Simulation summary

Task: estimate the r2SCAN+rVV10 result for a Ta_{Bi} center in monoclinic BiSbTe3 in P2/m (ordered alloy).
Answer: nearest-neighbour Ta–Te distance, charge state +2 2.79 angstrom, tantalum displacement from the lattice site in the +2 charge state 0.20 angstrom, nearest-neighbour Ta–Te distance, charge state +1 2.78 angstrom, tantalum displacement from the lattice site in the +1 charge state 0.19 angstrom, nearest-neighbour Ta–Te distance, charge state 0 2.79 angstrom and tantalum displacement from the lattice site in the 0 charge state 0.16 angstrom